Computed values

## Sr3Hg2Sn2 in Immm
PET-MAD-S 1.6 (machine-learned potential) results
remark: without LO-TO splitting
highest zone-center phonon: 139 cm⁻¹

## Ti3Ir in Fm-3m
PBEsol results
remark: not the ground state; without LO-TO splitting
highest zone-center phonon: 233 cm⁻¹

## TeF6 in Im-3m, under 6 GPa
rev-vdW-DF2 results
remark: without LO-TO splitting
highest zone-center phonon: 719 cm⁻¹

## IrTi7 in Fm-3m
PET-OMAD-S (machine-learned potential) results
remark: without LO-TO splitting
highest zone-center phonon: 269 cm⁻¹

## ordered Sr2Zn0.5Cd0.5 in P4/nmm
PET-MAD-S 1.6 (machine-learned potential) results
remark: without LO-TO splitting
highest zone-center phonon: 112 cm⁻¹

## PtTl2F6 in P-3m1
LDA results
remark: without LO-TO splitting
highest zone-center phonon: 570 cm⁻¹

## In4AlAsSb4 in R3m
PET-OMAD-S (machine-learned potential) results
remark: without LO-TO splitting
highest zone-center phonon: 338 cm⁻¹

## ordered Ta0.5Nb0.5Mo in Pmmm, (010)-plane biaxial strain: -3%, cell clamped out of plane
PBEsol results
remark: without LO-TO splitting
highest zone-center phonon: 286 cm⁻¹

## C9F5N in P-1
rVV10 results
remark: without LO-TO splitting
highest zone-center phonon: 2310 cm⁻¹

## CsKPdSe2 in Imm2
PBEsol results
remark: without LO-TO splitting
highest zone-center phonon: 235 cm⁻¹

## MoNi8 in I4/mmm
PET-OMat-S (machine-learned potential) results
remark: without LO-TO splitting
highest zone-center phonon: 281 cm⁻¹

## Pd2CdAuZn in Cmcm
PET-OMat-S (machine-learned potential) results
remark: without LO-TO splitting
highest zone-center phonon: 208 cm⁻¹

## Tl2LiAgBr2Cl2 in Pmm2
PBEsol results
remark: without LO-TO splitting
highest zone-center phonon: 253 cm⁻¹

## Ga8N3Sb5 in P3m1
PET-OMAD-S (machine-learned potential) results
remark: without LO-TO splitting
highest zone-center phonon: 621 cm⁻¹

## InCu5Sn2 in Pmm2
SevenNet-l3i5 (machine-learned potential) results
remark: without LO-TO splitting
highest zone-center phonon: 210 cm⁻¹

## MgZnSSe in Pm
PBEsol results
remark: without LO-TO splitting
highest zone-center phonon: 354 cm⁻¹

## Ca2Pt2Ga in Immm
PBEsol results
remark: without LO-TO splitting
highest zone-center phonon: 227 cm⁻¹

## CdBe4S2Se3 in Imm2
PET-OMAD-S (machine-learned potential) results
remark: without LO-TO splitting
highest zone-center phonon: 599 cm⁻¹

## SrCuBi in P4/nmm
LDA results
remark: without LO-TO splitting
highest zone-center phonon: 151 cm⁻¹

## MgAg2HfSe4 in I-4
PBEsol results
remark: without LO-TO splitting
highest zone-center phonon: 268 cm⁻¹

## HgGeTe in Pmn2_1
PBEsol results
remark: without LO-TO splitting
highest zone-center phonon: 155 cm⁻¹

## RbLiMgSe2 in I-4m2
SevenNet-0 (machine-learned potential) results
remark: without LO-TO splitting
highest zone-center phonon: 311 cm⁻¹

## LiTaTe2 in P6_3/mmc
PBEsol results
remark: without LO-TO splitting
highest zone-center phonon: 348 cm⁻¹

## Ni5GaSi in P4/mmm
SevenNet-l3i5 (machine-learned potential) results
remark: without LO-TO splitting
highest zone-center phonon: 375 cm⁻¹